DFT results

Q: What does HSE06 give for the N–Ga complex (N_{O}–Ga_{Al}) in α-Al2O3 (R-3c, no. 167) (charge-state-specific ground-state geometry) (remark: the spin is unsure; not checked against measurements)?
A: The lowest principal value of the elastic dipole (positive if it expands the crystal) (charge +1, Fermi level at the valence band top) is 4.0 eV, the middle principal value of the elastic dipole (positive if it expands the crystal) (charge +1, Fermi level at the valence band top) is 12.0 eV and the highest principal value of the elastic dipole (positive if it expands the crystal) (charge +1, Fermi level at the valence band top) is 14.8 eV.

Task: estimate the DD-r2SCAN result for a pair made of Si-site vanadium and C-site P in 4H-SiC (P63mc, no. 186) (charge-state-specific ground-state geometry) (remark: not checked against measurements).
Answer: lowest principal value of the elastic dipole (positive if it expands the crystal) (charge +1, Fermi level at the valence band top) 6.4 eV, middle principal value of the elastic dipole (positive if it expands the crystal) (charge +1, Fermi level at the valence band top) 26.2 eV and highest principal value of the elastic dipole (positive if it expands the crystal) (charge +1, Fermi level at the valence band top) 26.5 eV

Q: What does HSE06 give for the S–Al complex (S_{Ge}–Al_{Ge}) in diamond-cubic Ge (charge-state-specific ground-state geometry)?
A: The lowest principal value of the elastic dipole (positive if it expands the crystal) (charge 0) is -1.9 eV, the middle principal value of the elastic dipole (positive if it expands the crystal) (charge 0) is 4.1 eV and the highest principal value of the elastic dipole (positive if it expands the crystal) (charge 0) is 4.1 eV.

Q: What does r2SCAN give for the vacancy–Sn complex (Vac_{O}–Sn_{Zn}) in zincite (ZnO) (charge-state-specific ground-state geometry) (remark: not checked against measurements)?
A: The lowest principal value of the elastic dipole (positive if it expands the crystal) (charge +2, Fermi level at the valence band top) is 8.7 eV, the middle principal value of the elastic dipole (positive if it expands the crystal) (charge +2, Fermi level at the valence band top) is 10.5 eV and the highest principal value of the elastic dipole (positive if it expands the crystal) (charge +2, Fermi level at the valence band top) is 11.1 eV.

Q: What does DD-r2SCAN give for the Y–Na complex (Y_{Ca}–Na_{Ca}) in CaF2 (Fm-3m, no. 225) (charge-state-specific ground-state geometry) (remark: not checked against measurements)?
A: The lowest principal value of the elastic dipole (positive if it expands the crystal) (charge 0) is 0.1 eV, the middle principal value of the elastic dipole (positive if it expands the crystal) (charge 0) is 0.1 eV and the highest principal value of the elastic dipole (positive if it expands the crystal) (charge 0) is 0.5 eV.

Task: estimate the r2SCAN result for the H–Zn complex (H_{i}–Zn_{Cu}) in Cu2O (Pn-3m, no. 224) (charge-state-specific ground-state geometry) (remark: the supercell may bias an open shell's anisotropy; not checked against measurements).
Answer: lowest principal value of the elastic dipole (positive if it expands the crystal) (charge +1, Fermi level at the valence band top) 2.0 eV, middle principal value of the elastic dipole (positive if it expands the crystal) (charge +1, Fermi level at the valence band top) 2.8 eV and highest principal value of the elastic dipole (positive if it expands the crystal) (charge +1, Fermi level at the valence band top) 4.2 eV

Task: estimate the HSE06 result for C on O's site next to Ta on Hf's site in monoclinic HfO2 (P21/c) (in its lowest form at each charge) (remark: the supercell may bias an open shell's anisotropy; not checked against measurements).
Answer: lowest principal value of the elastic dipole (positive if it expands the crystal) (charge +2, Fermi level at the valence band top) -3.3 eV, middle principal value of the elastic dipole (positive if it expands the crystal) (charge +2, Fermi level at the valence band top) 2.0 eV and highest principal value of the elastic dipole (positive if it expands the crystal) (charge +2, Fermi level at the valence band top) 6.1 eV

Q: What does DD-r2SCAN give for the P–P complex (P_{Si}–P_{Si}) in zircon-type HfSiO4 (charge-state-specific ground-state geometry) (remark: the pair may not be bound; not checked against measurements)?
A: The lowest principal value of the elastic dipole (positive if it expands the crystal) (charge -2, Fermi level at the valence band top) is 4.2 eV, the middle principal value of the elastic dipole (positive if it expands the crystal) (charge -2, Fermi level at the valence band top) is 16.7 eV and the highest principal value of the elastic dipole (positive if it expands the crystal) (charge -2, Fermi level at the valence band top) is 18.1 eV.

Q: What does HSE06 give for Si-site Fe in beta-Si3N4 (charge-state-specific ground-state geometry) (remark: the spin is unsure; the supercell may bias an open shell's anisotropy; not checked against measurements)?
A: The lowest principal value of the elastic dipole (positive if it expands the crystal) (charge 0) is 10.0 eV, the middle principal value of the elastic dipole (positive if it expands the crystal) (charge 0) is 10.5 eV and the highest principal value of the elastic dipole (positive if it expands the crystal) (charge 0) is 15.4 eV.

Task: estimate the DD-r2SCAN result for the S–In complex (S_{Si}–In_{Si}) in diamond cubic Si (Fd-3m, no. 227) (charge-state-specific ground-state geometry).
Answer: lowest principal value of the elastic dipole (positive if it expands the crystal) (charge 0) 2.7 eV, middle principal value of the elastic dipole (positive if it expands the crystal) (charge 0) 7.8 eV and highest principal value of the elastic dipole (positive if it expands the crystal) (charge 0) 7.8 eV

Task: estimate the r2SCAN result for the Si–Ge complex (Si_{Y}–Ge_{Y}) in cubic Y2O3 (charge-state-specific ground-state geometry) (remark: not checked against measurements).
Answer: lowest principal value of the elastic dipole (positive if it expands the crystal) (charge 0) -12.6 eV, middle principal value of the elastic dipole (positive if it expands the crystal) (charge 0) -6.8 eV and highest principal value of the elastic dipole (positive if it expands the crystal) (charge 0) -5.7 eV

Task: estimate the HSE06 result for the Zn–Li complex (Zn_{Al}–Li_{Al}) in wurtzite AlN (charge-state-specific ground-state geometry) (remark: not checked against measurements).
Answer: lowest principal value of the elastic dipole (positive if it expands the crystal) (charge -1, Fermi level at the valence band top) 2.4 eV, middle principal value of the elastic dipole (positive if it expands the crystal) (charge -1, Fermi level at the valence band top) 14.5 eV and highest principal value of the elastic dipole (positive if it expands the crystal) (charge -1, Fermi level at the valence band top) 17.3 eV